{"formula": "PdNi3In6", "sg": "P3m1", "case": "(11-20) surface, 6.6 Å film", "xc": "HSE06", "remark": "doubtful: it includes the strain energy of another functional's geometry", "surface energy [J/m2]": 1.0}
{"formula": "trigonal Ga2Al2NP3(11-20) slab", "sg": "P3m1, no. 156", "case": "film thickness 7.3 Å", "xc": "PBEsol", "surface energy [J/m2]": 0.5}
{"formula": "cubic Cs2GeBr6", "sg": "Fm-3m, no. 225", "xc": "HSE06", "volume [Å³/atom]": 37}
{"formula": "RuRhAl2", "sg": "Fm-3m", "case": "neutral Al-on-Rh antisite, 32-atom cell", "xc": "r2SCAN", "mean outward shift of the defect site's first shell of neighbours [Å]": 0.092, "largest shift of a host atom [Å]": 0.092}
{"formula": "orthorhombic LaZn2GeN", "sg": "Cmcm, no. 63", "xc": "AM05", "volume [Å³/atom]": 17}
{"formula": "cubic Cu6NbO8", "sg": "Fm-3m, no. 225", "xc": "TM", "density of states within about 0.4 eV of the Fermi level [states/eV per atom]": 0.553}
{"formula": "Ge10Si5C", "sg": "Pm", "case": "neutral Si-on-C antisite, 64-atom cell, from the pure elements", "xc": "r2SCAN", "defect formation energy [eV]": -2.8}
{"formula": "pyrite-type PdSe2", "case": "substitutional Lu impurity at the Pd site (Lu_Pd), sublattice concentration 1/8", "xc": "r2SCAN", "lattice constant a [Å]": 6.313, "mean distance from the doped site to its 6 nearest neighbours [Å]": 2.811, "change in volume per atom [%]": 3.742}